DFT results

| formula | space group | system | method | result |
|---|---|---|---|---|
| Ti2TaZnC2 | P63/mmc | - | r2SCAN | net moment 0.00 μB/atom |
| Ca3EuO4 | #123 | - | r2SCAN | shear modulus 77 GPa; Young's modulus 188 GPa |
| MoFeP | #62 | treated as non-magnetic | r2SCAN | volume 11.9 Å³/atom |
| SiAsH | #161 | - | r²SCAN+rVV10 | density 3.15 g/cm³; energy above competing phases 95 meV/atom; cohesive energy 3.39 eV/atom |
| Cs2K2P2O7 | #8 | - | r2SCAN | density 3.76 g/cm³; cohesive energy 4.64 eV/atom |
| Al4Si2C5 | #166 | - | PBE | energy of formation -0.06 eV/atom |
| KTlSeO3 | P63 | - | r2SCAN | density 5.10 g/cm³; energy above competing phases 18 meV/atom; cohesive energy 3.55 eV/atom |
| NaCrSe | P4/nmm | - | r2SCAN | net moment 0.00 μB/atom |
| LuScBe2Ga2 | #156 | - | r2SCAN | energy of formation -0.50 eV/atom |
| Mn5Fe6Cu3 | #99 | - | r2SCAN | volume 12.8 Å³/atom |
| Mn2Pt3(CN)6 | P-31m | - | r2SCAN | volume 14.3 Å³/atom |
| CeVO4 | I41/amd | - | PBE | net moment 0.17 μB/atom |
| Y3Co2Ni7 | #166 | - | r2SCAN | density 7.72 g/cm³; energy above competing phases 30 meV/atom; cohesive energy 4.81 eV/atom; states at Fermi level 0.72 per eV per atom |
| Cs2MnTe2 | #72 | - | r2SCAN | energy of formation -1.13 eV/atom |
| Ba3In3Ge20 | #223 | element: Ba | a learned potential, harmonic, on a structure that the potential relaxed and DFT didn't | lowest optical phonon at Γ (negative if imaginary) by a learned potential 33 cm⁻¹; highest phonon at Γ without the LO shift by a learned potential 250 cm⁻¹; lowest phonon among the waves that double the cell (negative if imaginary) by a learned potential 31 cm⁻¹; most imaginary phonon (negative, or 0 if there is none) by a learned potential 0 cm⁻¹; top of the phonon spectrum by a learned potential 250 cm⁻¹; mean phonon frequency by a learned potential 146 cm⁻¹ |
| NaPH2 | #82 | - | HSE06 | computed least direct gap 3.45 eV |
| Ba2PdO3 | #71 | - | r2SCAN | density 6.78 g/cm³; energy above competing phases -72 meV/atom; cohesive energy 4.98 eV/atom |
| Rb3Lu3Te2S4 | P-3m1 | - | r²SCAN+rVV10 | energy of formation -1.88 eV/atom |
| KBaW2O3N3 | #36 | - | r2SCAN | net moment 0.00 μB/atom |
| Li10Mn2O7 | #5 | - | PBE | energy of formation -1.75 eV/atom |
| ordered Hf2Ta0.5Nb1.5O9 | #1 | - | HSE06 | computed least direct gap 4.19 eV |
| Li9Mn2N8 | #25 | - | PBE | energy of formation -0.40 eV/atom |
| LaBe2 | P6/mmm | - | PBE | net moment 0.00 μB/atom |
| Ta3Co2B3 | #63 | - | PBE | energy of formation -0.65 eV/atom |